Calculated properties

formula & space group & case & method & remark & ε(1+/0) − Ev [eV] & Ec − ε(1+/0) [eV] \\
\hline
alpha-quartz silica & P3₂21 & silver at the silicon position, net spin moment: 2 μB for charge +1, 1 μB for charge 0 & DFT (r2SCAN) & the same atoms are lower as another defect; one charge would lose its carrier to a band; this method missed its lab check & -0.01 & 6.61 \\